crystal	symmetry	theory	result
ThPd₆Hg	P4/mmm, tetragonal	r²SCAN	volume 17.3 Å³ per atom
Rb₂(N₃)I	P4/mbm, tetragonal	r2SCAN+rVV10	quadrupole coupling size (I) 37.2 MHz; highest NQR line (I) 10.7 MHz
HfCo₅	P6/mmm, hexagonal	r²SCAN	states at Fermi level with spin-orbit coupling 1.09 per eV per atom; cohesive energy with spin-orbit coupling 4.94 eV/atom
ZrVGe	P4/nmm, tetragonal	r²SCAN	reflectance (450 nm) 54 %; reflectance (550 nm) 53 %; reflectance (633 nm) 54 %; reflectance (650 nm) 54 %
BaNi₃Sn₂	P6₃/mmc, hexagonal	r²SCAN	plasma frequency 4.25 eV; rms Fermi velocity 4.81 ×10⁵ m/s; resistivity times mean free path 14.1 ×10⁻¹⁶ Ω m²; lowest plasma frequency 2.56 eV; highest plasma frequency 4.88 eV; resistivity times mean free path along best axis 10.9 ×10⁻¹⁶ Ω m²
Sc3CuN	Cmcm	r²SCAN	states at the Fermi level per eV per atom of its element (Sc 3d) 0.63; states at the Fermi level per eV per atom of its element (Cu 3d) 0.069; states at the Fermi level per eV per atom of its element (N 2p) 0.039
Fe₂(HPO₃)₃ (iron(III) phosphite)	P6₃/m, hexagonal	r2SCAN+U	elastic constant (C11) 32.7 GPa; elastic constant (C12) 13.3 GPa; elastic constant (C13) 12.3 GPa; elastic constant (C33) 135 GPa; elastic constant (C44) 23.8 GPa
Pd₂AuAs	Cmcm, orthorhombic	r²SCAN	permittivity at 633 nm (ε1) -4.9; permittivity at 633 nm (ε2) 19
Zn₂(BO₃)Cl	R-3c, rhombohedral	r2SCAN shifted to the HSE06 gap	refractive index at 589 nm (across c) 1.57; refractive index at 589 nm (along c) 1.62
Cs₃Mn₂Cl₇	I4/mmm, tetragonal	r2SCAN+U+rVV10	energy above hull 1 meV/atom; density 3.58 g/cm³
ordered Ba₀.₅Ca₀.₅Te	I4₁/amd, tetragonal	r2SCAN+rVV10	distance to the next valence band 0.00 eV
TaPdAu	Imm2, orthorhombic	r²SCAN	interband ε2 (0.5 eV) 27; interband ε2 (0.75 eV) 19; interband ε2 (1 eV) 17; interband ε2 (1.25 eV) 19; interband ε2 (1.5 eV) 28; interband ε2 (2 eV) 21
Ca2AgBiS4	Fmm2	HSE06	calculated least direct gap 1.40 eV; calculated band gap with spin-orbit coupling 0.59 eV; calculated least direct gap with spin-orbit coupling 0.66 eV
Mn₂Rh₉Pd	P4/mmm, tetragonal	r²SCAN	electrons per atom (filled shells, Mn 3d) 5.5; band centre from the Fermi level (filled shells, Mn 3d) -2.89 eV; electrons per atom (filled shells, Rh 4d) 8.2; band centre from the Fermi level (filled shells, Rh 4d) -2.84 eV; electrons per atom (filled shells, Pd 4d) 9.1; band centre from the Fermi level (filled shells, Pd 4d) -3.62 eV
KCuThSeS₂	Cmcm, orthorhombic	r2SCAN+rVV10 shifted to the HSE06 gap	refractive index at 589 nm (along a) 2.55; refractive index at 589 nm (along b) 2.28; refractive index at 589 nm (along c) 2.60
Ba3SrI8	I4/mmm	r2SCAN+rVV10	calculated least direct gap 3.55 eV; calculated band gap with spin-orbit coupling 3.49 eV
BaPtV2O8	P-3	r2SCAN shifted to the HSE06 gap	refractive index at 589 nm (across c) 2.27; refractive index at 589 nm (along c) 2.23
BaIn₂GaSn	Imm2, orthorhombic	r²SCAN	states at the Fermi level per eV per atom of its element (Ba 5d) 0.19; states at the Fermi level per eV per atom of its element (In 5s) 0.064; states at the Fermi level per eV per atom of its element (In 5p) 0.18; states at the Fermi level per eV per atom of its element (Ga 4s) 0.11; states at the Fermi level per eV per atom of its element (Ga 4p) 0.27; states at the Fermi level per eV per atom of its element (Sn 5s) 0.029
YSc2Al	P4/mmm	r²SCAN	mean spins with what they induce (Sc) 0.74 μB
LaMgPtZn₂	Imm2, orthorhombic	r²SCAN	bulk modulus 76 GPa
C₂₁H₁₅FO₂S	P2₁, monoclinic	r2SCAN+rVV10	energy above hull 224 meV/atom; cohesive energy 5.27 eV/atom; density 1.51 g/cm³
Zr₂Pt₉Bi	P4/mmm, tetragonal	r²SCAN	states at Fermi level with spin-orbit coupling 0.27 per eV per atom
SmCo₂Ge₂	I4/mmm, tetragonal	r²SCAN	bulk modulus 118 GPa
LaScPd	P4/nmm, tetragonal	r²SCAN	plasma frequency 4.03 eV; rms Fermi velocity 3.87 ×10⁵ m/s; resistivity times mean free path 12.1 ×10⁻¹⁶ Ω m²; lowest plasma frequency 3.49 eV; highest plasma frequency 4.93 eV; resistivity times mean free path along best axis 8.39 ×10⁻¹⁶ Ω m²
TaIrB₃	Cmcm, orthorhombic	r²SCAN	reflectance (450 nm) 55 %; reflectance (550 nm) 50 %; reflectance (633 nm) 55 %; reflectance (650 nm) 56 %
InIrSe3	R-3	r2SCAN + SOC	r2SCAN gap with the coupling 0.30 eV
orthorhombic perovskite NaCoF₃	-	HSE06	calculated least direct gap 5.11 eV
Sc₄MgC₂Se	P-6m2, hexagonal	r²SCAN	electrons per atom (filled shells, Sc 3d) 1.7; band centre from the Fermi level (filled shells, Sc 3d) -2.51 eV; electrons per atom (filled shells, C 2p) 3.6; band centre from the Fermi level (filled shells, C 2p) -2.27 eV; electrons per atom (filled shells, Se 4p) 4.7; band centre from the Fermi level (filled shells, Se 4p) -3.91 eV
Cs2HgTeBr6	Fm-3m	r2SCAN+rVV10	interband ε2 (0.5 eV) 28; interband ε2 (0.75 eV) 22; interband ε2 (1 eV) 20; interband ε2 (1.25 eV) 20; interband ε2 (1.5 eV) 16; interband ε2 (2 eV) 2.5
C₁₄H₈N₂O₆U	P-1, triclinic	r2SCAN+rVV10	bulk modulus 26 GPa
KPu(PO₄)₂	C2/m, monoclinic	r2SCAN shifted to the HSE06 gap	refractive index at long wavelengths 1.87; electronic permittivity 3.51; refractive index at 589 nm 2.07; birefringence at long wavelengths 0.070; birefringence at 589 nm 0.209; onset of direct absorption at 1 per μm 2.25 eV
Rb₂PuO₂F₄	C2/m, monoclinic	HSE06	calculated band gap 3.95 eV